First-principles data

* tetragonal CuO2Sr, Bi dopant on a Cu site, site fraction 1/8: HSE (remark: doubtful: the cell isn't fully relaxed) density of states N(E) averaged over approximately E_F ± 0.4 eV 0.137 states/eV per atom
* Y10In3Te3 (P-62m), neutral In vacancy, 32-atom cell: HSE12s density of states N(E) averaged over approximately E_F ± 0.4 eV 0.704 states/eV per atom
* Ta12FeOsRu2 (Cm): HSE density of states N(E) averaged over approximately E_F ± 0.4 eV 0.468 states/eV per atom, mixing energy relative to Ta6FeRu and Ta6OsRu in the C2/m structure 0.414 meV atom⁻¹
* AuTa8 (C2/m): BEEF-vdW density of states N(E) averaged over approximately E_F ± 0.4 eV 0.851 states/eV per atom
* CoMn2Zn (P4mm), Ir dopant on a Co site, site fraction 1/8: GGA-PBEsol (remark: doubtful) density of states N(E) averaged over approximately E_F ± 0.4 eV 1.006 states/eV per atom, spin polarisation near the Fermi level 43.61 %, cell spin magnetic moment 11.25 Bohr magnetons, maximum atom-resolved spin moment 2.325 Bohr magnetons
* Au3In (Pm-3m), neutral Au vacancy, 32-atom cell: HSE density of states N(E) averaged over approximately E_F ± 0.4 eV 0.291 states/eV per atom
* Ag5Al6AuSc6 (P3): GGA-PBEsol density of states N(E) averaged over approximately E_F ± 0.4 eV 0.471 states/eV per atom, mixing energy relative to ScAuAl and ScAgAl in the P-62c structure -3.096 meV atom⁻¹
* Sc2Pt2In (P4/mbm), neutral Pt vacancy, 30-atom cell: GGA-PBEsol density of states N(E) averaged over approximately E_F ± 0.4 eV 0.659 states/eV per atom
* HfTaNb (P3m1): r²SCAN density of states N(E) averaged over approximately E_F ± 0.4 eV 1.223 states/eV per atom
* TiWRu3Co3 (P-4m2): HSE density of states N(E) averaged over approximately E_F ± 0.4 eV 0.651 states/eV per atom
* B20 AlPd: OFR2 density of states N(E) averaged over approximately E_F ± 0.4 eV 0.274 states/eV per atom
* As3PS2Sc6 (C2/m): HSE12 density of states N(E) averaged over approximately E_F ± 0.4 eV 0.230 states/eV per atom
* ScHfGa6 (P4/mmm), neutral Ga vacancy (next to 8 Ga, 2 Hf and 2 Sc), 32-atom cell: GGA-PBEsol (remark: doubtful) density of states N(E) averaged over approximately E_F ± 0.4 eV 0.326 states/eV per atom
* Ca4Cu (Pm-3m): r2SCAN+SOC (remark: doubtful) density of states N(E) averaged over approximately E_F ± 0.4 eV 0.979 states/eV per atom
* InPPt4 (P4/mmm), neutral P-on-In antisite defect, 24-atom supercell: r²SCAN density of states N(E) averaged over approximately E_F ± 0.4 eV 0.328 states/eV per atom
* Li2N2U (P-3m1), neutral U monovacancy, 30-atom supercell: AM05+SOC density of states N(E) averaged over approximately E_F ± 0.4 eV 0.599 states/eV per atom, cell spin magnetic moment 4.075 Bohr magnetons, maximum atom-resolved spin moment 1.298 Bohr magnetons, largest magnitude of the atomic orbital moment μ_L 1.549 Bohr magnetons